DFT results

## RhNiCuAl₃ (P4mm)
LDA results
density of states N(E) averaged over approximately E_F ± 0.2 eV: 0.291 states/eV per atom

## Mg₆RhIn₂ (P6̄2m)
PBEsol results
bulk resistivity at room temperature: 12.9 μΩ-cm